We ran an independent-particle absorption spectrum (r2SCAN, shifted to HSE06's gap) on Cl3 Ge1 Li1 (space group R-3) (gap: HSE06, wavelength: 589, thickness: 500) and found that its calculated height of the onset of absorption above the band gap is 0.31 eV, its spread of the onset of absorption between polarisations is 0.03 eV, its absorption coefficient at 589 nm is 0.00 per μm, its limiting solar efficiency of a film 500 nm thick is 0.0 %, its refractive index at 589 nm is 1.84 and its birefringence at 589 nm is 0.029.
We ran DFT (r2SCAN) on C4 Fe1 Sc3 (space group Immm) and found that its size of the spin polarisation at Fermi level is 0.0 %.